With transition-state theory on HSE06-D3(BJ)//r²SCAN+rVV10, we obtain for the reaction Hf(NMe2)4 → HfC8H24N4(H)* (in which the surface's O-H bond parts, with what it took from the surface in brackets; Hf(NMe2)4 = tetrakis(dimethylamido)hafnium) at a full inhibitor layer of 1,2,4-triazole (bound by triazole + OH* → C2H2N3* + H2O; 4.2 per nm²), less one molecule per cell, on a-HfO<sub>2</sub> with an OH site density of 6.7 sites/nm² (A = 1.19 nm², P = 10 Pa) (remark: not checked against measurements; one patch of a glass that a learned potential made; other bonds change too; the product can fall back, so it assumes a further step that takes 1 s; with estimated vibrations) a log10 of the net turnover frequency in s⁻¹ at 150 °C, neglecting competing reactions of 2.0, a log10 of the net turnover frequency in s⁻¹ at 250 °C, neglecting competing reactions of -2.3 and a log10 of the net turnover frequency in s⁻¹ at 350 °C, neglecting competing reactions of -5.3.